Computed values

CuCl2(001), reaction Cu(NH3)* + NH3(g) → Cu(NH3)2* at a top Cu atom (originally bonded to 4 Cl), 1.67 nm² cell; rev-vdW-DF2//r2SCAN+rVV10 (remark: not checked against measurements; a lower magnetic state may exist; a state may be metastable; its electronic state is in doubt); reaction energy of the ligand's uptake -0.61 eV
gas-phase ion-pair formation e⁻ + TiMeF2 → TiMeF⁺ + F⁻ + e⁻; B2GP-PLYP-D3(BJ)//ωB97X-D3(BJ) (remark: not checked against measurements); thermochemical threshold energy at 0 K 10.33 eV
O vacancy near the amorphous HfO2/amorphous SiO2 interface, 1.2 Å into the a-HfO2 from interface 1; HSE (remark: one site in one model; a metastable level; this method missed its lab check); transition level above valence band of amorphous HfO2 (+1/0) 3.70 eV
amorphous 1:3:6 indium-gallium-zinc oxide, non-defective; r²SCAN (remark: such values missed their lab check, which had only other elements; a learned potential made the glass); mean size of the quadrupole coupling C_Q of ¹¹⁵In (mean over 4 quenched samples) 218 MHz; mean size of the quadrupole coupling C_Q of ¹¹⁵In (lowest of 4 quenched samples) 182 MHz; mean size of the quadrupole coupling C_Q of ¹¹⁵In (highest of 4 quenched samples) 263 MHz; scatter (1σ) of the mean size of the quadrupole coupling C_Q of ¹¹⁵In (over 4 quenched samples) 39 MHz
organosilicate glass (SiCOH) with CH3/Si = 2/3 (Si27C18O45H54 model), reaction Si-CH3 + NH3 → Si-NH2 + CH4 of one molecule with one Si-CH3 bond, at one 1.83 Å bond picked for a low product, with the attacked Si bonded to 3 O and 1 C, and the leaving C to 3 H and 1 Si at angles of 110°, 111° and 113° to the bond, at the transition state; r2SCAN+rVV10 (remark: the glass is a bond-switching model); imaginary wavenumber with the rest of the glass held still 1346 cm-1; distance from the attacked Si to the leaving C 2.27 Å; distance from the attacked Si to the molecule's N 1.82 Å; distance from the molecule's N to the transferred H 1.24 Å; distance from the leaving C to the transferred H 1.47 Å
amorphous InGaO_x (In/Ga = 1/2), In atom (neighbours O at 2.09, 2.15, 2.18 and 2.20 Å; nearest metal Ga at 3.23 Å; 1.9 Å from the defect) with the most spin in its sphere at an O vacancy (charge +1; the missing O was bonded to 1 In and 2 Ga; nearest metals In at 1.9 Å, Ga at 1.9 Å, Ga at 2.3 Å, Ga at 3.1 Å and Ga at 3.7 Å); LAK on r2SCAN geometries (remark: not checked against measurements; a learned potential made the glass; the isotropic part lacks core polarization; this form is never the stable one in HSE06); isotropic ¹¹⁵In hyperfine coupling 2088 MHz; principal ¹¹⁵In hyperfine value (smallest in size) 2019 MHz; principal ¹¹⁵In hyperfine value (middle in size) 2023 MHz; principal ¹¹⁵In hyperfine value (largest in size) 2221 MHz
cleavage of the Si–N bond of Si(NH2)2-NH in cyclic Si(NH2)2NH(SiH2NH)2, a cluster model for silicon nitride, by aqueous HF2⁻, 1 M etchant, 3 more waters treated explicitly, associative channel; ωB97M-V/C-PCM//B3LYP-D4 (remark: this method missed its lab check; in ωB97M-V/SMD it lies below a neighboring minimum, so is no barrier from that side); Gibbs energy of the second transition state relative to the separated reactants (H transfer, 25 °C) 50.7 kJ/mol; Gibbs energy of the third transition state relative to the separated reactants (H transfer, 25 °C) 49.5 kJ/mol
Si-I, N–C defect pair (N(i)–C(Si)), charge 0, spin 1/2, about C1 symmetry, nucleus: Si with 4 Si at 2.35 to 2.37 Å, 5.09 Å from the atom with the most spin; r2SCAN on HSE06 geometries (remark: the isotropic part lacks core polarization); isotropic ²⁹Si hyperfine coupling a -35.8 MHz; axial ²⁹Si hyperfine coupling b (A∥ = a + 2b) -1.95 MHz